Simulation summary

r2SCAN meta-GGA predicts that VK₃O₄ (I4̄2m, tetragonal) has a calculated smallest direct gap of 4.201 eV.

DD-RSH-CAM gives Ca₄GeTe₅ (I4/mmm, tetragonal) a calculated smallest direct gap of 1.469 eV.

DFT (PBEsol) predicts that ZrAlNaO₄ (I4̄, tetragonal) has a calculated smallest direct gap of 4.256 eV.

r2SCAN meta-GGA gives MgTe (F4̄3m, cubic) (-3.6% uniaxial strain along [001], other dimensions held) a calculated smallest direct gap of 3.203 eV. When unstrained MgTe (zincblende, F-43m) is measured, the band gap is 3.4 eV (direct, low temperature).